With DFT-HSE06, we obtain for a (010) slab of Ba3Ag2Sn2 (C2/m) (7.4 Å film) a calculated VBM–CBM gap of 0.00 eV.
As measured, bulk LiYF4 (I41/a) has an optical gap of 10.7 eV (single crystal, reflection spectra). Calculations on the (001) surface of LiYF4 (I41/a) (5.3 Å film) with MGGAC yield a calculated VBM–CBM gap of 8.16 eV.
Calculations on a (10-10) slab of Mg3PtGa3Ge2 (P-62m) (5.8 Å film) with DFT-HSE06 yield a calculated VBM–CBM gap of 0.00 eV.
Calculations on a (100) slab of RuNi4Al5 (C2/m) (17.8 Å film) with DFT-HSE06 yield a calculated VBM–CBM gap of 0.00 eV.
With rSCAN, we obtain for Cu2ZnGa2Se3S2 (Cm) a calculated VBM–CBM gap of 0.60 eV.
Calculations on WN (Pm-3m) with DFT-HSE06 yield a calculated VBM–CBM gap of 0.00 eV.
With DFT-HSE06, we obtain for Li2TeF6 (P-31m) a calculated VBM–CBM gap of 5.46 eV.
Calculations on a (100) slab of MgNiSi (P4/nmm) (7.7 Å film) with DFT-HSE06 yield a calculated VBM–CBM gap of 0.00 eV.
With DFT-PBEsol, we obtain for Ti2Pt2In (P4/mbm) a calculated VBM–CBM gap of 0.00 eV.
With HSEsol+SOC, we obtain for Hf2Pt3S7Se3 (Cm) a calculated VBM–CBM gap of 1.19 eV.
Calculations on Pd5SnAs2 (Immm) with DFT-HSE06 yield a calculated VBM–CBM gap of 0.00 eV.
With TASK, we obtain for a (110) slab of ordered ZrIn0.5Al0.5 (P4/mmm) (8.6 Å film) a calculated VBM–CBM gap of 0.00 eV.
Calculations on Ca4PS2Cl (I4/mmm) with DFT-HSE06 yield a calculated VBM–CBM gap of 2.35 eV.
With DFT-HSE06, we obtain for a (110) slab of Hf2MnRh (P4/mmm) (4.5 Å film) a calculated VBM–CBM gap of 0.00 eV.
With DFT-HSE06, we obtain for a (100) film of TiNi2Al5 (about 8 Å thick (on the ordered crystal's own axes), with Pt for the outermost Al) a calculated VBM–CBM gap of 0.00 eV.
With SG4, we obtain for the (100) surface of TiTa2Nb2 (C2/m) (20.0 Å film) a calculated VBM–CBM gap of 0.00 eV.
Calculations on a (11-20) slab of In3Al2PSb4 (R3m) (8.8 Å film) with HSE12s yield a calculated VBM–CBM gap of 1.43 eV.
With DFT-HSE06, we obtain for a (001) slab of Ni2SnAs (Pmmn) (19.5 Å film) a calculated VBM–CBM gap of 0.00 eV.
With HSE12, we obtain for a nanosheet of HfZrSnS6 (R3) (2 layers) a calculated VBM–CBM gap of 1.87 eV.
With HSE06@PBE, we obtain for elpasolite Cs2NaLaBr6 (Fm-3m) a calculated VBM–CBM gap of 5.59 eV.
With r2SCAN-L, we obtain for Ag5Al (C2/m) a calculated VBM–CBM gap of 0.00 eV.
With DFT-HSE06, we obtain for a (100) slab of ordered W0.8Mo0.2 (I4/m) (3.5 Å film) a calculated VBM–CBM gap of 0.00 eV.
With DD-r2SCANH, we obtain for Cd2SnO4 (Pbam) a calculated VBM–CBM gap of 2.83 eV.
Calculations on the (001) surface of Ca2CdO3 (Immm) (15.0 Å film) with HISS yield a calculated VBM–CBM gap of 3.20 eV.